Ir₂InGa (space group P4/mmm) by MACE-MPA-0 (machine-learned potential) (remark: without LO-TO splitting) => highest zone-center phonon frequency 204 cm-1
SnVAsO₆ (space group P312) by HSE06 (remark: not the ground state; without LO-TO splitting) => highest zone-center phonon frequency 752 cm-1
CaCdAsH (space group P6₃mc), +1.5% strain along [11-20], no Poisson relaxation by r2SCAN (remark: without LO-TO splitting) => highest zone-center phonon frequency 1349 cm-1
ZrHf2S3Se3 (space group P3m1) by r²SCAN+D3(BJ) (remark: without LO-TO splitting) => highest zone-center phonon frequency 331 cm-1
In4Se3S (space group R3m), at 1 GPa by rVV10 (remark: without LO-TO splitting) => highest zone-center phonon frequency 252 cm-1
MgCd₅Se₂Te₄ (space group P3m1) by PBEsol (remark: without LO-TO splitting) => highest zone-center phonon frequency 269 cm-1
BeHgPb₂As₄ (space group I-42m) by r2SCAN (remark: without LO-TO splitting) => highest zone-center phonon frequency 468 cm-1
RuCuZnSn (space group F-43m) by r2SCAN (remark: doubtful: differences from other cells or methods may come from unequal k-meshes, smearings or other settings; without LO-TO splitting) => highest zone-center phonon frequency 194 cm-1
CdZnSi₂As₄ (space group I-4) by PBEsol (remark: without LO-TO splitting) => highest zone-center phonon frequency 389 cm-1
TaMo₅ (space group Cmmm), under biaxial strain of -1% in the (001) plane by HSE06 (remark: without LO-TO splitting) => highest zone-center phonon frequency 299 cm-1
Ti₆SeO₅ (space group P-62m), under biaxial strain of -2% in the (10-10) plane by r2SCAN (remark: without LO-TO splitting) => highest zone-center phonon frequency 521 cm-1
Ga4Te3Se (space group Pm), +4.5% shear strain between [100] and [010] by PET-OMat-S+D3(BJ) (machine-learned potential) (remark: without LO-TO splitting) => highest zone-center phonon frequency 281 cm-1
SnAuAgIn (space group P42/mmc) by SevenNet-0 (machine-learned potential) (remark: doubtful: it relaxed to a cell whose proportions differ from the given one's by over 8%; without LO-TO splitting) => highest zone-center phonon frequency 108 cm-1
C16 Zr₂Ni by MACE-MPA-0 (machine-learned potential) (remark: without LO-TO splitting) => highest zone-center phonon frequency 174 cm-1
orthorhombic SnS (space group Pnma) by r2SCAN (remark: without LO-TO splitting) => highest zone-center phonon frequency 294 cm-1
GaInNAs (space group Pmn21) by HSE06 (remark: without LO-TO splitting) => highest zone-center phonon frequency 584 cm-1
ScInSe2 (space group P63/mmc), on the lattice of ScInS2 by PBEsol (remark: without LO-TO splitting) => highest zone-center phonon frequency 320 cm-1
Sc₃Al₂N₅ (space group R-3m) by r2SCAN (remark: without LO-TO splitting) => highest zone-center phonon frequency 756 cm-1
Zr₂PdCu (space group P4/mmm) by PBEsol (remark: without LO-TO splitting) => highest zone-center phonon frequency 218 cm-1
HfSTe (space group P-3m1) by optB88-vdW (remark: without LO-TO splitting) => highest zone-center phonon frequency 297 cm-1
WMoSi₂ (space group P-6m2) by PET-OMAD-S (machine-learned potential) (remark: without LO-TO splitting) => highest zone-center phonon frequency 449 cm-1
BeZn₃S₂Se₂ (space group Cmm2), under biaxial strain of -0.5% in the (001) plane by r2SCAN (remark: without LO-TO splitting) => highest zone-center phonon frequency 471 cm-1
YGaCO (space group P6₃mc) by PBEsol (remark: without LO-TO splitting) => highest zone-center phonon frequency 643 cm-1
CaGeTe₂ (space group R-3m), at a pressure of 1 GPa by r2SCAN (remark: without LO-TO splitting) => highest zone-center phonon frequency 200 cm-1